First-principles data

Crystal  Symmetry  Case  Method  Result
Au$_{3}$CsS$_{2}$  No. 164  -  DFT-PBEsol  energy of formation -0.45 eV/atom
N$_{2}$NbY  No. 194  -  DFT-HSE06  elastic constant C33 551.6 GPa; elastic constant C44 179.0 GPa; Poisson's ratio (Hill average) 0.219; longitudinal speed of sound in a polycrystal 8.237 km/s; transverse speed of sound in a polycrystal 4.941 km/s; elastic Debye temperature 711.4 K
cobalt monosilicide  No. 71  -  vdW-DF3-opt1  calculated band gap 0.00 eV
LuS$_{3}$Sc$_{2}$  No. 164  -  DFT-r2SCAN  energy of formation -2.13 eV/atom
PSrZn$_{2}$  No. 119  -  PET-OMat-S (machine-learned potential)  volume 22.5 Å³/atom
Au$_{2}$Pt  No. 12  uniaxially strained by +2.4% along [100]  DFT-PBEsol  lowest optical phonon at the zone centre (negative if imaginary) 77.51 cm⁻¹
AlGa$_{2}$In$_{3}$Sb$_{6}$  No. 156  -  DFT-PBEsol  volume 31.7 Å³/atom
AuNi$_{4}$  No. 12  -  WC  net moment 0.49 μB/atom